PET-OMAD-S (machine-learned potential) run on In2NP (space group P3m1), neutral vacant N site, relative to the pure elements, supercell of 36 atoms finished: E_form = 0.5 eV
PBEsol run on InTe (space group C2/m), (110) surface plane, 16.6 Å slab finished: surface energy per unit area = 0.3 J/m^2